Computed values

* BiGaF₆ (space group R3̄): DFT (LDA) E_f -2.7 eV/atom
* ordered Sr₀.₂₅Ba₀.₇₅S (space group Cmmm): MACE-MPA-0 (machine-learned potential) min. optical phonon freq. at Γ (imag. as negative) 67.01 cm⁻¹